Calculated properties

body-centered tetragonal In(110)/InSe(0001) (P63/mmc) / r2SCAN+rVV10 with HSE06 band edges (remark: this method failed a lab check: a barrier's change between two metals on one substrate) / electron barrier: -0.142 eV / hole barrier: 1.26 eV
tetragonal ZrSiSe(001)/tetragonal ZrO2(001) / r2SCAN+rVV10 with HSE06 band edges (remark: this method failed a lab check: a barrier's change between two metals on one substrate) / electron barrier: 1.29 eV / hole barrier: 4.40 eV
cubic ScSe(100)/tetragonal Sr2TiO4(001), fit 2 / r2SCAN+rVV10 with HSE06 band edges (remark: this method failed a lab check: a barrier's change between two metals on one substrate) / electron barrier: 0.0404 eV / hole barrier: 3.49 eV
interface between Pd(001) and ZnGa2O4(001) / r2SCAN+rVV10 with HSE06 band edges / electron barrier: 1.80 eV